1. Te2 V3 (I4/mmm, tetragonal), Se on the Te site, sublattice concentration 1/10: HSE06+D3(BJ) DOS near E_F (about ±0.4 eV) 0.534 states/eV per atom